DFT results

Formula & Symmetry & System & Theory & Remark & Result \\
\hline
LiPb3SiSe4I3 & P63 & As on Se's site & r²SCAN & - & RT width of the acceptor PL band 0.36 eV \\
Y$_2$Zn$_2$S$_5$ & C2/c & $\mathrm{P_{S}}$ & the study of a defect (r2SCAN, along one configuration coordinate) & - & RT width of the acceptor PL band 0.41 eV; defect Huang-Rhys factor S 20.9 \\
RbZn$_3$GaS$_5$ & P222$_1$ & $\mathrm{P_{S}}$ & r²SCAN & - & RT width of the acceptor PL band 0.45 eV \\
LiAgMgGaAlS5 & P21 & P on S's site & the study of a defect (r2SCAN, along one configuration coordinate) & - & RT width of the acceptor PL band 0.36 eV; defect Huang-Rhys factor S 10.7 \\
Li$_2$AgGaSiS$_5$ & P2$_1$ & $\mathrm{P_{S}}$ & the study of a defect (r2SCAN, along one configuration coordinate) & - & RT width of the acceptor PL band 0.35 eV; defect Huang-Rhys factor S 11.2 \\
Mg2HgS3 & Cmc21 & P on S's site & the study of a defect (r2SCAN+rVV10, along one configuration coordinate) & - & RT width of the acceptor PL band 0.41 eV; defect Huang-Rhys factor S 15.4 \\
Li$_2$CuI$_3$ & Cmc2$_1$ & $\mathrm{Te_{I}}$ & the study of a defect (r2SCAN, along one configuration coordinate) & - & RT width of the acceptor PL band 0.30 eV; defect Huang-Rhys factor S 8.4 \\
La$_2$SiO$_4$Te & Pbcm & $\mathrm{Ca_{La}}$ & r²SCAN & - & RT width of the acceptor PL band 0.48 eV \\
CuCd$_2$Zn$_4$AlS$_8$ & P-42m & $\mathrm{Li_{Zn}}$ & the study of a defect (r2SCAN, along one configuration coordinate) & - & RT width of the acceptor PL band 0.27 eV; defect Huang-Rhys factor S 6.0 \\
I$_8$Mg$_3$Os & P6$_3$mc, no. 186 & substitutional Li impurity at the Mg site & the study of a defect (r2SCAN+rVV10, along one configuration coordinate) & - & RT width of the acceptor PL band 0.18 eV \\
ZnBe$_2$SeS$_2$ & Cmc2$_1$ & $\mathrm{P_{S}}$ & the study of a defect (r2SCAN, along one configuration coordinate) & - & RT width of the acceptor PL band 0.39 eV; defect Huang-Rhys factor S 7.2 \\
CdBe$_3$Te$_4$ & Pmn2$_1$ & $\mathrm{Sb_{Te}}$ & the study of a defect (r2SCAN+rVV10, along one configuration coordinate) & - & RT width of the acceptor PL band 0.29 eV; defect Huang-Rhys factor S 7.6 \\
Mg$_2$HgTe$_3$ & Cmc2$_1$ & $\mathrm{Sb_{Te}}$ & the study of a defect (r2SCAN+rVV10, along one configuration coordinate) & - & RT width of the acceptor PL band 0.31 eV; defect Huang-Rhys factor S 12.9 \\
RaPbS2 & P21/c & Tl on Pb's site & the study of a defect (r2SCAN, along one configuration coordinate) & - & RT width of the acceptor PL band 0.47 eV; defect Huang-Rhys factor S 33.2 \\
delafossite LaCuO$_2$ & R-3m & $\mathrm{N_{O}}$ & the study of a defect (r2SCAN, along one configuration coordinate) & - & RT width of the acceptor PL band 0.47 eV; defect Huang-Rhys factor S 13.6 \\
GaCH$_3$Te & P312 & $\mathrm{Zn_{Ga}}$ & the study of a defect (r2SCAN+rVV10, along one configuration coordinate) & - & RT width of the acceptor PL band 0.25 eV; defect Huang-Rhys factor S 6.6 \\
ZnBeS$_2$ & I-42d & $\mathrm{P_{S}}$ & the study of a defect (r2SCAN, along one configuration coordinate) & - & RT width of the acceptor PL band 0.39 eV; defect Huang-Rhys factor S 8.9 \\
Ag$_3$AlSb$_2$S$_6$ & R-3 & $\mathrm{Pd_{Ag}}$ & the study of a defect (r2SCAN+rVV10, along one configuration coordinate) & - & RT width of the acceptor PL band 0.21 eV \\
LiCuZnSiS$_4$ & I-4 & $\mathrm{Ni_{Cu}}$ & the study of a defect (r2SCAN, along one configuration coordinate) & - & RT width of the acceptor PL band 0.29 eV; defect Huang-Rhys factor S 6.8 \\
La$_2$Pt$_2$O$_7$ & Fd-3m & $\mathrm{N_{O}}$ & the study of a defect (r2SCAN, along one configuration coordinate) & - & RT width of the acceptor PL band 0.38 eV; defect Huang-Rhys factor S 7.1 \\
BiW$_2$Se$_3$SBr$_2$Cl & C2 & $\mathrm{As_{Se}}$ & the study of a defect (r2SCAN+rVV10, along one configuration coordinate) & - & RT width of the acceptor PL band 0.14 eV \\
CdBe$_3$Se$_4$ & I-42m & $\mathrm{As_{Se}}$ & the study of a defect (r2SCAN+rVV10, along one configuration coordinate) & - & RT width of the acceptor PL band 0.36 eV; defect Huang-Rhys factor S 8.9 \\
LiMg$_2$InTe$_4$ & Pmn2$_1$ & $\mathrm{Sb_{Te}}$ & the study of a defect (r2SCAN+rVV10, along one configuration coordinate) & - & RT width of the acceptor PL band 0.33 eV; defect Huang-Rhys factor S 14.3 \\
HgZn$_2$Be$_2$S$_5$ & P2$_1$ & $\mathrm{P_{S}}$ & the study of a defect (r2SCAN+rVV10, along one configuration coordinate) & - & RT width of the acceptor PL band 0.37 eV; defect Huang-Rhys factor S 10.5 \\
LiBe$_2$GaS$_4$ & I-4 & $\mathrm{P_{S}}$ & the study of a defect (r2SCAN, along one configuration coordinate) & - & RT width of the acceptor PL band 0.48 eV; defect Huang-Rhys factor S 13.4 \\
CuBS$_2$ & I-42d & $\mathrm{P_{S}}$ & the study of a defect (r2SCAN, along one configuration coordinate) & - & RT width of the acceptor PL band 0.16 eV \\
CaBi$_2$MgCdI$_2$Br$_{10}$ & C2 & $\mathrm{Pb_{Bi}}$ & the study of a defect (r2SCAN+rVV10, along one configuration coordinate) & - & RT width of the acceptor PL band 0.39 eV; defect Huang-Rhys factor S 31.3 \\
La$_3$TaSe$_3$S$_4$ & P6$_3$ & $\mathrm{Ca_{La}}$ & the study of a defect (r2SCAN, along one configuration coordinate) & - & RT width of the acceptor PL band 0.34 eV; defect Huang-Rhys factor S 18.7 \\
LuSeI & Pmmn & $\mathrm{As_{Se}}$ & the study of a defect (r2SCAN+rVV10, along one configuration coordinate) & relaxed again to a c axis 12% shorter than its try's & RT width of the acceptor PL band 0.38 eV; defect Huang-Rhys factor S 32.4 \\
Sr$_2$PI & R-3m & $\mathrm{Rb_{Sr}}$ & the study of a defect (r2SCAN, along one configuration coordinate) & - & RT width of the acceptor PL band 0.30 eV; defect Huang-Rhys factor S 15.0 \\
irarsite (IrAsS) & P2$_1$3 & $\mathrm{Ge_{As}}$ & the study of a defect (r2SCAN+rVV10, along one configuration coordinate) & - & RT width of the acceptor PL band 0.15 eV \\
β-Al$_2$Te$_3$ & - & $\mathrm{Sb_{Te}}$ & the study of a defect (r2SCAN+rVV10, along one configuration coordinate) & - & RT width of the acceptor PL band 0.24 eV; defect Huang-Rhys factor S 5.1 \\